- amorphous In-Ga-Zn oxide (In:Ga:Zn = 1:1:2), O atom (bonded to 1 In, 1 Ga and 2 Zn; 3.31 Å from the defect) at interstitial H (charge -1; as H on metal; nearest metals In at 1.8 Å, In at 1.9 Å, Zn at 2.2 Å, Zn at 2.9 Å and Zn at 3.2 Å): LAK on r2SCAN geometries (remark: such values missed their lab check; a learned potential made the glass; usually not the lowest form at this charge; includes a lasting rearrangement of the glass; the sign means little, as η is near 1) ¹⁷O QCC (C_Q) -2.73 MHz
- a-In2O3, In atom (neighbours O at 2.13, 2.14, 2.15, 2.17, 2.28 and 2.30 Å; nearest metal In at 3.13 Å), defect-free, quenched sample 1: LAK ΔSCF on r2SCAN geometries (remark: not checked against measurements; a learned potential made the glass) In 3d core-level binding energy shift relative to the In average in the defect-free film -0.18 eV
- zincblende aluminum arsenide, B in an interstitial position (B_i): r2SCAN with HSE06 band edges (remark: a lower state may be missing) ZPL (h⁺ capture at q = 0) 1.31 eV, reorganization energy for hole capture by the q = 0 defect 0.41 eV, luminescence band width at 300 K for capture of a hole by the defect with charge 0 0.36 eV
- gas-phase dissociative electron attachment e⁻ + ZnEt(nPr) → Zn(nPr)⁻ + C2H5: ωB97M-V//ωB97X-D3(BJ) (remark: not checked against measurements) thermochemical threshold at 0 K 1.99 eV
- CH2C* ⟶ CHC* + H* at the Al-terminated (110) facet of γ-phase TiAl: harmonic transition-state theory on RPBE//rev-vdW-DF2 log10 of the forward rate constant in s⁻¹ at 200 °C 5.7, log10 of the forward rate constant in s⁻¹ at 300 °C 6.9, log10 of the forward rate constant in s⁻¹ at 400 °C 7.7, log10 of the reverse reaction rate per site in s⁻¹ at unit coverages and 300 °C 4.1
- Al2O3 on InGaZnO4 (both amorphous), O vacancy with added 2 F (charge 0; 5.6 Å into the amorphous Al2O3 from the interface; nearest its centre are F at 1.4 Å, Al at 1.7 Å and O at 1.9 Å) in a stack: PBEsol on HSE06 geometries (remark: atoms' shifts narrowly missed their lab check; one small model of the interface) change in initial-state Al 2p binding energy caused by the defect at one atom 1.7 Å from its centre 0.42 eV, initial-state O 1s core-level shift (CLS) in binding energy due to the defect for a single atom at 1.9 Å from its centre (lower in value of 2 inequivalent sites there) 0.27 eV, initial-state O 1s BE shift due to the defect for the atom with the higher of 2 distinct values 1.9 Å from its center 0.60 eV, change in initial-state Al 2p binding energy caused by the defect at one atom 2.1 Å from its centre 0.22 eV, change in initial-state Al 2p binding energy caused by the defect at one atom 2.3 Å from its centre 0.38 eV, change in initial-state O 1s binding energy caused by the defect at one atom 2.3 Å from its centre 0.20 eV
- gaseous TaCl4, name: tantalum tetrachloride: ωB97X-D3(BJ) Ta partial atomic charge (Hirshfeld) 0.54 e, per-atom Cl Hirshfeld charge -0.14 e, Ta Hirshfeld spin population 0.78, per-atom Cl Hirshfeld spin population 0.06
- formation of MoCl3 and CH3Cl from MoCl4 and CH3 via gas-phase abstraction: PBE0-D3(BJ)//ωB97X-D3(BJ) (remark: the same calculation in ωB97M-V missed its lab check on activation energies) quartet-path enthalpy barrier at 298 K measured from the separated reactants 23.6 kJ mol⁻¹
- bimolecular surface step on Al/Ni-terminated NiAl(110) that takes Ni(tmeda)Cl2* + Al(C2H5)2* to Ni(tmeda)Cl* + Al(C2H5)2Cl*, tmeda: tetramethylethylenediamine: r2SCAN+rVV10//rev-vdW-DF2 (remark: this method puts whole depositions too far uphill) ΔrE for separately adsorbed species -0.75 eV
- HfO2 (001) facet (monoclinic, aminated, bridging NH2 density 3.8 nm⁻², bridging OH density 3.8 nm⁻²) after an areal HCl uptake of 3.8 nm⁻², 1.05 nm² cell: r2SCAN+rVV10 (remark: a rebuilt layer, which a real surface needn't reach; the starting surface has a lower form) Bader charge state (average net charge) of newly added H attached to 1 N 0.43 e, average H-N distance for added H with 1 bonded N neighbors 1.021 Å
- unfunctionalized TiN(100), ordered monolayer of the thiol C4H10S (R-SH → RS* + ½ H2, R = butyl), 3.2 molecules per nm², 2 per cell: rev-vdW-DF2 gauche defect count of the molecular tails 0 per cell, average number of molecule–surface bonds 2 per molecule, average length of the bonds between the molecule's sulfur and surface titanium 2.63 Å
- Pt(CH2CHCH2)(CH2CCH2)_ads on platinum (111): rev-vdW-DF2 (remark: this method missed its lab check) formation energy with Pt(s), CH4(g) and H2(g) as reference states 4.79 eV